Calculated properties

Calculations on ordered Ge0.375Si0.625 in No. 8 with r²SCAN (remark: without LO-TO splitting) yield a highest phonon wavenumber at q = 0 (without LO–TO splitting) of 496 cm^-1.

Calculations on Ga4Al2N5As in No. 156 with GGA-PBE yield a N(E) within ~0.4 eV of EF of 0.102 states/eV per atom.

With PET-MAD-S 1.6 (machine-learned potential), we obtain for löllingite-type RuAs2 a Hill shear modulus of 116.1 GPa and a Young's modulus E in the Hill approximation of 275.0 GPa.

Calculations on TaMoN2 in P3m1 with SevenNet-l3i5 (machine-learned potential) yield an elastic stiffness constant C44 of 95.15 GPa, a Poisson's ratio (Hill) of 0.326, a polycrystalline longitudinal sound velocity of 6.202 km s⁻¹, an aggregate shear-wave velocity VS of 3.153 km s⁻¹ and a ΘD (elastic) of 479.7 K.

Calculations on SnSi3CGe3 in R3m with HSE yield a calculated band-gap energy of 0.0 eV.

Calculations on In in No. 221 with GGA-PBEsol yield a mean NN distance of 3.011 Å, a lattice parameter along the a axis of 3.011 Å and an average distance from the In site to its 6 nearest neighbors of 3.011 Å.

With GGA-PBE, we obtain for Li2MgSb2O7 in No. 139 (at 6 GPa) a volumetric change of -5.569 %.

In the lab, AlP (F-43m) shows a formation enthalpy of -166.5 kJ/mol (single crystal, 298 K). Calculations on zinc blende AlP in No. 216 with r²SCAN yield an enthalpy of formation of -0.7 eV atom⁻¹.

Calculations on BaSrOSe in No. 123 (at 6 GPa) with GW (G0W0 from PBE) yield a calculated band-gap energy of 2.5 eV.

Calculations on Pt2Ge3 in No. 62 (+0.8% uniaxial strain along [001]) with GGA-PBEsol yield an average volume per atom of 17 Å³ per atom.

With GFN1-xTB (tight binding), we obtain for In4PAs2Sb in Pmm2 (remark: without LO-TO splitting) a highest phonon wavenumber at q = 0 (without LO–TO splitting) of 325 cm^-1.

Calculations on In3GaTe2Se2 in No. 22 (+2% uniaxial strain along [001], other dimensions held) with LAK yield a calculated band-gap energy of 0.4 eV.

Calculations on ZrCrN2 in P-6m2 with GGA-PBE yield a crystallographic density Dx of 6.931 g/cm3, a mean NN distance of 2.130 Å, a lattice parameter along the a axis of 2.905 Å, a c-axis lattice parameter of 5.611 Å and an average distance from the Cr site to its 6 nearest neighbors of 2.069 Å.

With GGA-PBEsol, we obtain for MoCo2Al in No. 123 (remark: doubtful) a largest atomic spin magnetic moment of 0.162 μB.

With GGA-PBEsol, we obtain for Y2Sc5GaN8 in No. 123 a lattice parameter along the a axis of 4.588 Å, a c-axis lattice parameter of 8.996 Å, a crystallographic density Dx of 5.124 g/cm3, a mean NN distance of 2.213 Å, a shortest Sc–X distance (X in the first shell) of 2.187 Å and a largest Sc–ligand distance in the first coordination shell of 2.296 Å.

Calculations on ordered Ge1.5Sn1.5N4 in No. 166 with GGA-PBEsol yield a mh* (harmonic average over directions) of 0.685 mₑ.